- AlHF2 adsorbed on Al-terminated Ni2Al3(10-11): detailed balance with unit sticking on rev-vdW-DF2 (remark: this method missed its lab check on binding energies) log10 of the desorption rate constant in s⁻¹ (200 °C) -6.9, log10 of the desorption rate constant in s⁻¹ (300 °C) -2.7, log10 of the desorption rate constant in s⁻¹ (400 °C) 0.2